First-principles data

When F-43m InSb containing 9.0×10²⁰ cm⁻³ of Si_In defects (6.25% of In sites) (periodically arranged neutral impurities, cell dimensions from r2SCAN+rVV10 for the undoped crystal, no spin-orbit interaction) is calculated with LAK on r2SCAN geometries (remark: not checked against measurements), the dopant scattering potential for electrons (rms matrix element times cell volume, between states 0.96 Å⁻¹ apart and 0.72 eV from the band edge) is 84 eV Å³.
We ran LAK on r2SCAN geometries on InSb (F-43m) with Bi on 6.25% of the Sb sites (9.0×10²⁰ cm⁻³) (periodic array of neutral dopants, at the undoped r2SCAN+rVV10 lattice, no spin-orbit coupling) (remark: not checked against measurements) and found that its dopant scattering potential for electrons (rms matrix element times cell volume, between states 0.96 Å⁻¹ apart and 0.72 eV from the band edge) is 33 eV Å³.